- Mo₂ReS₃Se₃, 2D slab: DFT-r2SCAN (remark: doubtful: the average over energy may be far from the value at the Fermi level itself, and can even change the other way) average DOS within approximately ±0.2 eV of the Fermi level 0.466 states/eV per atom